DFT results

[r2SCAN meta-GGA] La2YIn9 (P4/mmm): Vzz(La) = 1.39 ×10²¹ V/m², η of the EFG at La = 0.00, magnitude of e²qQ/h at the La site = 6.95 MHz, highest nuclear quadrupole resonance frequency of lanthanum = 1.49 MHz, Vzz(Y) = -1.72 ×10²¹ V/m², η of the EFG at Y = 0.00
[r2SCAN meta-GGA] BiTeO4 (C2): bulk modulus B = 82 GPa